amorphous InGaZnO4 (cooled at 270 K/ps), O atom (bonded to 2 Ga and 1 Zn at 1.86 to 1.94 Å), defect-free, quenched sample 2 by r²SCAN (remark: such values missed their lab check; a learned potential made the glass) => quadrupole coupling C_Q of ¹⁷O 5.36 MHz, field-gradient asymmetry η 0.32
Cu in Fm-3m, Co migration by the vacancy mechanism, path: the lowest for long-range travel, on Cu's site, paired with a vacancy of Cu by PBEsol (remark: a rival form or path lies close; this method missed its lab check) => lowest principal value of the saddle's elastic dipole less the ground state's orientation average (positive if it expands the crystal) -0.4 eV, middle principal value of the saddle's elastic dipole less the ground state's orientation average (positive if it expands the crystal) 0.2 eV, highest principal value of the saddle's elastic dipole less the ground state's orientation average (positive if it expands the crystal) 6.9 eV
c-diindium trioxide, Pt_In defect, charge +1, on the In site with 6 O at 2.18 Å by r²SCAN => Bader charge of O (mean over 6 atoms 2.0 Å from the defect's centre) -1.13 e, Bader charge of In (mean over 6 atoms 3.4 Å from the defect's centre) 1.92 e, Bader charge of In (mean over 4 atoms 3.8 Å from the defect's centre) 1.93 e
the gas-phase reaction SiMeCl3 + HF → SiFCl3 + CH4 by PBE0-D3(BJ) => reaction enthalpy at 298 K -110.2 kJ/mol, reaction entropy at 298 K and 1 bar -5 J/(mol K)
bare NiAl(110) surface, surface Al atom (bonded to 6 Ni and 3 Al, and to O and C of the adsorbate; 0.1 Å above the adsorbate-free surface's top heavy atom; one of 2 alike) beside intact adsorbed Mo(CO)6, coverage 1.08 per nm² by r²SCAN ΔSCF on r²SCAN+rVV10 geometries (remark: its lab check passed, but had no case like this; at best metastable, as a reacted form is lower) => core-level Al 2p3/2 binding-energy shift (relative to the substrate's own line) 0.58 eV, initial-state part of the Al 2p3/2 shift (relative to the substrate's own line) 0.62 eV, final-state (screening) part of the Al 2p3/2 shift (relative to the substrate's own line) -0.04 eV
amorphous In-Ga-Zn oxide (In:Ga:Zn = 2:1:1), Zn atom (bonded to 4 O; 3.89 Å from the defect) at an O vacancy (charge 0; the missing O was bonded to 2 In and 1 Ga; nearest metals Ga at 1.6 Å, In at 1.9 Å, In at 2.6 Å, Zn at 2.7 Å and Zn at 2.9 Å) by HSE06 on r²SCAN geometries (remark: such values missed their lab check; a learned potential made the glass) => quadrupole coupling C_Q of ⁶⁷Zn -26.5 MHz
aqueous equilibrium [Bi(NH3)2(H2O)6]³⁺ ⇌ [Bi(NH3)2(OH)(H2O)3]²⁺ + 2 H2O + H⁺ by LC-ωPBE-D3(BJ)/SMD//B3LYP-D4 with no outer waters and a literature proton hydration energy (remark: the same calculation in ωB97M-V/SMD missed its lab check; the method's mean absolute error on like measurements is 4.1 log units) => pKa at 25 °C -3.4
CH3CCH adsorbed on Al-terminated θ-CuAl2(001) by detailed balance with unit sticking on r²SCAN+rVV10//rev-vdW-DF2 (remark: the same calculation in rev-vdW-DF2 missed its lab check on binding energies) => log10 of the desorption rate constant in s⁻¹ (200 °C) -8.5, log10 of the desorption rate constant in s⁻¹ (300 °C) -4.0, log10 of the desorption rate constant in s⁻¹ (400 °C) -1.0
gaseous CCl2I, name: dichloroiodomethyl radical by binary-encounter-Bethe (BEB) theory on Hartree-Fock orbitals with an ωB97M-V threshold (remark: not checked against measurements) => peak total electron-impact ionization cross section 12.7 Å², electron energy at the peak of the ionization cross section 66 eV
amorphous Al2O3 surface with an F coverage of 7.2 nm⁻², reaction Al* + F* + Al(CH3)3(g) → Al(CH3)* + AlF(CH3)2(g) at a top Al atom (originally bonded to 2 O and 2 F), 1.11 nm² cell by r²SCAN+rVV10 (remark: not checked against measurements; one patch of a glass that a learned potential made; the surface is metastable, as it has a lower form) => reaction energy of the ligand's uptake -0.26 eV
aqueous conversion of [Ti(C5H7O2)(OH)(H2O)3]²⁺ (octahedral, singlet, ligand bound by 2 carbonyl O) to [TiO(C5H8O2)(H2O)3]²⁺ (octahedral, singlet, ligand bound by 2 carbonyl O, protonated at C), balanced by liquid water; ligand, in any protonation state: acetylacetonate by ωB97M-V/SMD//B3LYP-D4 with no outer waters (remark: not checked against measurements) => standard Gibbs energy change at 25 °C 7.2 kJ/mol
h-BN in P63/mmc, Pd on B's site by r²SCAN+rVV10 (remark: the spin is unsure) => unpaired electrons (charge +1) 0.0, unpaired electrons (charge 0) 1, unpaired electrons (charge -1) 2, unpaired electrons (charge -2) 1, unpaired electrons (charge -3) 0.0, local moment on the Pd atom (charge 0, in its PAW sphere) 0.40 μB